With r²SCAN, we obtain for Ga2ZnGeP4 (I-4, tetragonal) an ε_elec from r2SCAN of 9.99.
Calculations on Au8Rb7Cs (R-3m, rhombohedral) with HSE06 yield a calculated E_gap of 2.6 eV.
With r²SCAN, we obtain for Cr3TiEuAs5 (P63mc, hexagonal) (remark: the magnetic order is undecided) a maximum magnetic moment on an individual atom of 6.69 μB, a saturation magnetization of 0.56 T, an unsigned degree of spin polarisation at E_F of 22 % and a min(E_non-FM) − E_FM of -37 meV per magnetic atom.
Calculations on K2CuMn2(SH)S3 (Aem2) with r²SCAN yield a maximum altermagnetic splitting ΔE_max of 0.26 eV, an average altermagnetic spin splitting of 0.044 eV and an energy of the lowest non-altermagnetic order relative to the lowest altermagnetic order of 1.0 meV per magnetic atom.
Calculations on Al2O3 (Cc, monoclinic) with r²SCAN yield a magnetic moment per atom of 0.0 μB per atom.
Calculations on Co2Ni6Cu2H5 (Cmmm) with r²SCAN (remark: the magnetic order is undecided) yield a magnetic moment per atom of 0.0 μB per atom.
Calculations on AlPd9Ni2Te2 (P4/mmm, tetragonal) (double counting: fixed, bands: pbesol, kelvin: 600) with PBEsol+DMFT at 600 K with a fixed double counting yield a magnetic-ion share of the DMFT DOS at the gap edge where that share is smaller (0 if gapless or if a wide band sets the gap) of 0.00 %.
With r2SCAN+U+rVV10, we obtain for Fe9(OH)27·5H2O (P1, triclinic) a shear modulus of 41 GPa and an E-modulus of 102 GPa.
Calculations on α-Ti4Bi2O11 with r2SCAN+U+rVV10 yield a formation energy per atom of -2.8 eV atom⁻¹.
Calculations on Li2CsAs (I41/amd, tetragonal) with HSE06 yield a calculated lowest direct bandgap of 1.25 eV.
With r²SCAN, we obtain for ZrGa2AgO6 (P2/c, monoclinic) a mass density of 6.28 g/cm^3, a formation energy with respect to competing phases of 89 meV/atom, a cohesive energy per atom of 5.25 eV atom⁻¹ and a DOS at the Fermi level of 0.11 per eV per atom.
With r²SCAN, we obtain for Sr2NiPd3 (R-3m) a magnetic moment per atom of 0.0 μB per atom.
With r2SCAN+rVV10, we obtain for Al8Nb4C17 (P-3, trigonal) (no spin) a mass density of 3.98 g/cm^3, a cohesive energy per atom of 6.66 eV atom⁻¹ and a DOS at the Fermi level of 0.143 per eV per atom.
Calculations on Nd2Se3 (Pnma, orthorhombic) (no spin) with r²SCAN yield a formation energy per atom of -2.2 eV atom⁻¹. In experiments on Nd2Se3 (I-43d), the formation enthalpy is -941.4 kJ/mol, or -1.9514 eV/atom.
Calculations on Sn5ZnCu2Ca4 (Pm, monoclinic) with r²SCAN yield a mass density of 5.45 g/cm^3, a formation energy with respect to competing phases of 57 meV/atom, a cohesive energy per atom of 3.31 eV atom⁻¹ and a DOS at the Fermi level of 0.35 per eV per atom.
With r2SCAN+U, we obtain for Li4Mn8Fe3AlO16 (P-4m2) a magnetic moment per atom of 0.8 μB per atom.